Calculated properties

According to HSE06, Pt7MnGe2 in I4/mmm (remark: doubtful: it includes the strain energy of another functional's geometry) has an E_form of -0.58 eV/atom. According to r2SCAN+D3(BJ), a Zr dopant on a Bi site (site 1 of 2) in InBi2Sb3Te9 in P3m1 (substitution level 1/6) has a ΔE_sub of -1.52 eV. At the r2SCAN level, a Co dopant on a Ni site in HfNiP2 in P4/nmm (substitution level 1/8) shows a DOS within ~0.4 eV of EF of 0.373 states/eV per atom, a spin polarisation near the Fermi level of -18.72 %, a net spin magnetisation per cell of 2.371 μ_B and a max. atomic spin moment ms of 1.307 μ_B. According to HSE12, the (100) surface of NaNiO2 in Pmmn (5.6 Å film) (remark: doubtful: this k-mesh is coarse for a metal) has an E_vac − E_CBM of 3.07 eV. At the HISS level, the (10-10) surface of Ti6AuAs2 in P-62m (18.2 Å film) shows a DOS within ~0.2 eV of EF of 0.586 states/eV per atom. At the HSE06 level, a Mg dopant on a Zr site in monoclinic ZrO2 in P21/c (substitution level 1/8) shows a ΔE_sub of 8.23 eV. According to r2SCAN, VCsP2S7 in C2 has a max. atomic spin moment ms of 1.807 μ_B. At the SCAN+rVV10 level, the neutral Zr self-interstitial in PtIr3Zr2Si4 in P-4m2 (supercell size: 30 atoms) shows a DOS within ~0.4 eV of EF of 0.357 states/eV per atom.